Simulation summary

Task: estimate the transition-state theory on optB88-vdW//r²SCAN+rVV10 result for HfCl4 adsorbed on a full inhibitor layer of iodoethane (bound by EtI → C2H4* + I* + ½ H2; 2.7 per nm²) on bare (110) face of tungsten (1.48 nm² cell) (remark: not checked against measurements; with estimated vibrations).
Answer: Arrhenius activation energy of molecular desorption (250 °C) 0.49 eV, log10 of the rate constant of molecular desorption in s⁻¹ (150 °C) 10.6, log10 of the rate constant of molecular desorption in s⁻¹ (250 °C) 11.7 and log10 of the rate constant of molecular desorption in s⁻¹ (350 °C) 12.5